Computed values

Al2Ga2P3As in Pm, +0.8% uniaxial strain along [100]; r2SCAN+D4; theoretical band gap 1.51 eV
Gd1 Ni9 Zn2 in R-3m; PBE+U; energy of formation -0.16 eV per atom
B1 N2 Sc1 in P3m1; PET-MAD-S 1.6 (machine-learned potential); volume 10.3 Å³ per atom
Al3 B5 N8 in Pmm2, at 0.5 GPa; GLLB-SC (remark: doubtful); hole mass (harmonic mean over directions) 1.133 m_e